transition-state theory on r2SCAN+rVV10 predicts that bis(ethylcyclopentadienyl)ruthenium adsorbed on a full inhibitor layer of pyridine (bound by pyridine → pyridine*; 2.5 per nm²) on clean Ru(0001) (cell footprint 1.57 nm²) (remark: not checked against measurements; with estimated vibrations) has an activation energy for molecular desorption from the Arrhenius equation at 250 °C of 0.82 eV, a log10 of the prefactor of molecular desorption in s⁻¹ at 250 °C of 18.2, a log10(k_des/s⁻¹) for molecular desorption at 150 °C of 8.5, a log10(k_des/s⁻¹) for molecular desorption at 250 °C of 10.4 and a log10(k_des/s⁻¹) for molecular desorption at 350 °C of 11.6.
r2SCAN+rVV10 predicts that Pca2₁ HfO2 with 6.25% Sr on cation sites, compensated by vacancies on 3.12% of O sites (coherently strained (001) film, +2% biaxial, disorder represented by one Hf30Sr2O62 quasirandom cell, single ferroelectric domain, 1-axis long, 3-axis parallel to the fluorite-referenced polarization) (remark: not checked against measurements) has an effective piezoelectric coefficient d33,f of a clamped film along the film normal of -6.04 pm/V.
r2SCAN+rVV10 gives Si2Cl6 adsorbed on a bare amorphous InGaZnO4 slab (not dissociated, surface concentration 0.86E14 cm-2) (remark: one small patch, and a learned potential made the glass; at best metastable, as a reacted form is lower in r2SCAN+rVV10) a net Bader charge of the adsorbate of 0.15 e and a vacuum level shift upon adsorption of 0.10 eV.
PBEsol + Boltzmann transport predicts that CaCo2Si2 [I4/mmm] (remark: the same calculation in r2SCAN missed its lab check) has an electrical resistivity due to phonon scattering at 295 K, current along a of 13.8 μΩ-cm, a ρph along the c axis at 295 K of 8.56 μΩ-cm and an orientationally averaged phonon-limited resistivity at 295 K of 11.5 μΩ-cm.
HSE06 hybrid DFT gives freestanding monolayer h-BN with Si substituted at the N site (remark: depends on the cell's size; a lower bound, as the guest's own compounds aren't counted; not checked against measurements) a defect formation energy in the neutral charge state, B-rich limit, bulk diamond-cubic Si as the Si reservoir of 5.06 eV and a defect formation energy in the neutral charge state, N-rich limit, bulk diamond-cubic Si as the Si reservoir of 7.73 eV.
DLPNO-CCSD(T)/CBS//B3LYP-D4 plus ωB97M-V/SMD solvation gives the transformation of H2O2 plus GeH(OH)(GeH3)2 into H2O plus GeH(OH)(GeH3)(OGeH3) under aqueous conditions (un-ionized molecules at 1 M in pure water, without explicit solvation) (remark: checked against only a few measurements) a G(products) − G(reactants) at 25 °C of -373.7 kJ mol⁻¹.
optB88-vdW//rev-vdW-DF2 gives the reaction of adsorbed TaNF3 with adsorbed H to form adsorbed TaNF2 and HF on the N-terminated (10-11) surface of ε-TaN (remark: the same calculation in rev-vdW-DF2 missed its lab check; freeing the products takes more than this barrier; probably too high; only an estimate, as no saddle converged; a reactant or product has no intact minimum) an activation barrier with respect to the separately adsorbed reactants of 2.61 eV.
HSE06 on r2SCAN geometries gives C on Al's site at the inversion domain boundary of the type IDB* on (10-10) in AlN [P63mc] (charge +1) (remark: not checked against measurements) a segregation energy at the site closest to the fault plane (negative = bound) of -0.182 eV and an E_seg at the most stable site near the fault, negative for binding of -0.188 eV.
HSE06-D3(BJ)//r2SCAN+rVV10 predicts that the reaction MoO2Cl2 → MoO2Cl* + Cl* at a full inhibitor layer of butanethiol (bound by BuSH + OH* → C4H9S* + H2O; 3.3 per nm²) on amorphous HfO2 with 6.7 OH per nm² (1.19 nm² cell) (remark: not checked against measurements; one patch of a glass that a learned potential made) has a reaction energy with the products still adsorbed, referenced to the separated reactants of -0.89 eV.
r2SCAN meta-GGA gives an added Zr atom in a-TaN (seeded in the largest open-volume sites and relaxed, site-averaged) (remark: a learned potential made the glass) a Bader charge of Zr at the transition state of the easiest hop of 1.76 e, a Bader volume of Zr at the transition state of the easiest hop of 13.3 Å^3, a magnetic moment of Zr at the saddle point of the lowest-barrier hop of 0.0 Bohr magnetons and a Zr nearest-neighbor distance in the transition state of the easiest hop of 2.13 Å.
ωB97M-V//r2SCAN+rVV10 predicts that H2O adsorbed on a full inhibitor layer of butanethiol (bound by BuSH + OH* → C4H9S* + H2O; 3.0 per nm²) on hydroxylated monoclinic ZrO2(-111) with 4.5 bridging OH nm⁻² (cell footprint 1.33 nm²) (remark: r2SCAN+rVV10 missed its lab check on layers' densities and losses) has a molecular ΔE_ads (negative for binding) of -0.92 eV.
harmonic transition-state theory on rev-vdW-DF2 predicts that the reaction Rh(EtCp)(chd)* + O* → Rh(chd)* + cyclo[C(CH2CH3)(O)CHCHCHCH]* on Rh(111) (chd: 1,3-cyclohexadiene) (remark: this method missed its lab check on barriers; the path may rise further; a lower path, on which other bonds change too, may exist; only an estimate, as no saddle converged) has a log10 of the forward rate constant in s⁻¹ at 200 °C, per site at unit coverages of 4.1, a log10 of the forward rate constant in s⁻¹ at 300 °C, per site at unit coverages of 5.5, a log10 of the forward rate constant in s⁻¹ at 400 °C, per site at unit coverages of 6.5 and a base-10 logarithm of the per-site reverse rate constant in s⁻¹ at 300 °C and unit coverages of -3.0.
ωB97M-V/SMD//B3LYP-D4 with no outer waters predicts that the aqueous equilibrium [Ga(H2O)6]³⁺ + C5HF6O2⁻ ⇌ [Ga(C5HF6O2)(H2O)4]²⁺ + 2 H2O (ligand, in any protonation state: hexafluoroacetylacetonate) (remark: this method missed its lab check; the method's mean absolute error on like measurements is 8.1 log units) has a log K for binding at 25 °C of 9.8 and a standard molar Gibbs energy of reaction at 25 °C of -56.0 kJ mol⁻¹.
r2SCAN+rVV10//rev-vdW-DF2 predicts that the reaction TaF* + H* → Ta* + HF* on Al-terminated Al3Ta(110) (remark: the same calculation in rev-vdW-DF2 missed its lab check; the saddle is only one stage's, and another may be higher; DFT didn't follow the whole path) has an activation barrier with respect to the separately adsorbed reactants of 2.27 eV.
HSE06 ΔSCF on r2SCAN+rVV10 geometries predicts that an S atom (bonded to N of the surface; accepting 2 H bonds from N) of adsorbed atomic S on β-Si3N4(0001) (6.0 NH2/nm², 6.0 NH/nm²) (adsorbed at an areal density of 0.67/nm²) (remark: its lab check passed, but had no case like this; at best metastable, as a reacted form is lower) has a S 2p3/2 core-level binding energy (CLBE, from the surface's pre-adsorption vacuum level, aligned to one measured peak) of 165.20 eV.
transition-state theory on HSE06-D3(BJ)//r2SCAN+rVV10 predicts that the reaction aniline → C6H7N(H)* (in which the surface's O-H bond parts, with what it took from the surface in brackets) on amorphous WO3, OH coverage 4.1 nm⁻² (native WOx model) (1.46 nm² periodic slab, gas held at 10 Pa) (remark: r2SCAN+rVV10 missed its lab check on sticking probabilities; no saddle was found; one patch of a glass that a learned potential made) has a log10 of the gross forward rate per site in s⁻¹ at 250 °C, not corrected for the reverse reaction of 4.4.
rev-vdW-DF2 gives S-site Te in free-standing 1T-PtS2 single layer (remark: not checked against measurements) a neutral formation energy referenced to solid Te and α-S of 0.33 eV.
PBE0-D3(BJ)//ωB97X-D3(BJ) predicts that the reactant complex of the gas-phase reaction Si(CH3)2(N(CH3)2)2 + HOSiH2OSiH2OH → Si(CH3)2(N(CH3)2)(OSiH2OSiH2OH) + HN(CH3)2 (singlet; second reactant: a molecular model of a pair of neighbouring silanols; surface modeled: silica) (remark: not checked against measurements) has an enthalpy minus the summed enthalpies of the isolated reactants, all at 298 K of -64.7 kJ mol⁻¹.
r2SCAN+rVV10 gives one He atom in a-Si4O5N2 (at the migration bottleneck of one glass model, inside a ring with 8 Si, 3 N and 5 O members, centred 1.98 Å from the nearest atom before gas insertion, tightest contact 2.21 Å from guest He to host O) (remark: a learned potential made the glass) a hop length of 7.8 Å, a largest net atomic displacement in the glass network on barrier crossing of 0.0 Å, a ΔE‡ for that one hop from the shallower to the deeper site (coarser settings) of 0.46 eV and an energy barrier for that single jump from its lower-energy side at coarser settings of 0.48 eV.
r2SCAN meta-GGA gives a suspended (111)-oriented film, 3.07 nm in thickness, of CoSi2 [Fm-3m] (30 atomic layers, Si termination top and bottom, bulk-truncated d12(Si–Co) = 0.77 Å, ordered O adatoms (8.2 nm⁻²) on the top face only, 300 K, I ∥ [10-1], site-projected within atomic spheres) a layer-resolved ballistic conductance fraction (layer 6 from the top, Si plane) of 1.0 %, a layer-resolved ballistic conductance fraction (layer 7 from the top, Si plane) of 1.0 %, a layer-resolved ballistic conductance fraction (layer 8 from the top, Co plane) of 7.3 %, a layer-resolved ballistic conductance fraction (layer 9 from the top, Si plane) of 0.9 %, a layer-resolved ballistic conductance fraction (layer 10 from the top, Si plane) of 1.0 % and a layer-resolved ballistic conductance fraction (layer 11 from the top, Co plane) of 7.2 %.
rev-vdW-DF2 on r2SCAN+rVV10 geometries gives a single W atom on unsupported pristine monolayer hexagonal BN at 6% equibiaxial tensile strain (remark: the same calculation in r2SCAN+rVV10 missed its lab check) a maximum binding energy over all sites, relative to the free atom (positive = bound) of 0.50 eV and an ETS (through-sheet penetration, free atom = 0) of 0.98 eV.
r2SCAN-D4//ωB97X-D3(BJ) predicts that the gas-phase DEA channel Ta(SH)5 + e⁻ → Ta(SH)4 + SH⁻ (remark: not checked against measurements) has a thermochemical threshold at 0 K of 0.34 eV.
HSE06 ΔSCF on r2SCAN+rVV10 geometries gives an O atom (in H3HfO3; bonded to H and Hf; accepting an H bond from O; one of 3 alike) of the adsorbed product of the step O-HfCl(OH)2* + H2O → O-Hf(OH)3* + HCl (earlier: HfCl4 binds at O-H and loses Cl as HCl, then H2O replaces the grafted group's Cl with OH, releasing HCl (twice)) on α-cristobalite SiO2(101) with 4.9 Q³ silanols/nm² (adsorbed at an areal density of 0.61/nm²) (remark: its lab check passed, but had no case like this; the product may have lower forms) an O 1s core-level binding energy (CLBE, from the surface's pre-adsorption vacuum level, aligned to one measured peak) of 537.71 eV and an O 1s binding energy shift relative to the substrate peak of -0.25 eV.
HSE06 hybrid DFT gives a silicon vacancy complexed with carbon-site chlorine (V_Si–Cl_C) in 4H-SiC [P6_3mc] (4H crystal, complex on hexagonal (h) carbon and cubic (k) silicon sites, Q = 0, electron spin 1/2, roughly C1 geometry) a total carbon spin population of 0.95 electrons, a total chlorine spin population of 0.01 electrons and a total silicon spin population of 0.04 electrons.
HSE06 hybrid DFT gives an oxygen vacancy complexed with oxygen-site carbon (V_O–C_O) in ordered Hf0.5Zr0.5O2 [Pc] (polar orthorhombic phase, Hf and Zr in alternate (001) planes, charge +1, spin 1/2, on the O site with 2 Hf and 2 Zr at a mean 2.19 Å and the O site with 2 Hf and 2 Zr at a mean 2.19 Å, about C1 symmetry, nucleus: Zr with 6 O at 2.06 to 2.28 Å and 1 C at 2.32 Å, 2.32 Å from the atom with the most spin) (remark: this charge is never the stable one; the isotropic part is numerically unsure by about 3 MHz; the isotropic part lacks core polarization) a ⁹¹Zr principal hyperfine coupling constant of smallest magnitude of -38.1 MHz, a ⁹¹Zr principal hyperfine coupling constant of intermediate magnitude of -39.2 MHz and a ⁹¹Zr hyperfine interaction tensor eigenvalue of greatest magnitude of -61.0 MHz.
ωB97M-V without VV10//ωB97X-D3(BJ) gives gaseous Sn(OMe)2 (name: dimethoxotin) (remark: not checked against measurements) a static isotropic electronic polarizability α_iso of 11.3 Å^3.
PBE0-D3(BJ)//ωB97X-D3(BJ) predicts that the reactant complex of the gas-phase protolysis Rh(acac)(cod) + N2H4 → Rh(NH2NH)(cod) + Hacac (singlet; Hacac: acetylacetone (enol), acac: acetylacetonate, cod: 1,5-cyclooctadiene) (remark: not checked against measurements) has an enthalpy minus the summed enthalpies of the isolated reactants, all at 298 K of -26.2 kJ mol⁻¹.
LDA on r2SCAN geometries gives the inclusion of four hexagonally stacked layers on (111) in AlAs [F-43m] (both faces together) a −eΔφ across the fault, going toward the cation face (φ = electrostatic potential) of 0.092 eV.
r2SCAN meta-GGA gives dissolved Rh in Mo [Im-3m] (remark: this method missed its lab check on differences between solutes) a Q_vac (equilibrium, from the most stable site) of 3.88 eV.
ωB97M-V//ωB97X-D3(BJ) gives gaseous GeH3(OH) (name: hydroxygermane) (remark: not checked against measurements) a vertical ionization potential of 11.04 eV and an adiabatic ionisation energy of 10.61 eV.
B2GP-PLYP-D3(BJ)//ωB97X-D3(BJ) predicts that dissociative electron capture by gaseous GeF3Cl to give GeF3⁻ and atomic chlorine (remark: not checked against measurements) has a thermochemical threshold at 0 K of 0.23 eV.
r2SCAN on r2SCAN+rVV10 geometries gives a Cl atom (bonded to Al, and to Ti of the surface) of intact adsorbed AlMe2Cl on bare TiN(100) (coverage 0.86 per nm²) (remark: the hole is probably overscreened in this small cell) a Bader charge of Cl with the core hole (hole charge included) of -0.09 e and an adsorbate Bader electron gain in the core-hole state (overstates charge transfer) of 0.31.